Calculated properties

HSE06 gives a defect pair of substitutional N and substitutional S in diamond (carbon) (charge 0, spin 1/2, about Cs symmetry, nucleus: C with 4 C at 1.53 to 1.57 Å, 2.89 Å from the atom with the most spin, mean of 2 alike) (remark: this charge is never the stable one) an isotropic ¹³C hyperfine coupling constant of 27.3 MHz, a b(¹³C) (where A∥ = a + 2b) of 0.38 MHz, a Voronoi spin population of the atom of 0.009 electrons and a s-projected spin magnetization within the atom's PAW sphere of 0.004 electrons.
PBEsol on HSE06 geometries gives a defect pair of a substitutional P impurity at the C site and a substitutional Sc impurity at the Si site in 4H-silicon carbide (4H polytype, charge +1, spin 1/2, on the quasi-cubic site of C and the quasi-cubic site of Si, about Cs symmetry, nucleus: C with 3 Si at 1.83 to 1.85 Å and 1 Sc at 2.07 Å, 3.68 Å from the atom with the most spin, mean of 2 alike) (remark: rough, as it's sensitive to the k-mesh) an isotropic ¹³C hyperfine coupling constant of 1.61 MHz and a b(¹³C) (where A∥ = a + 2b) of 3.31 MHz.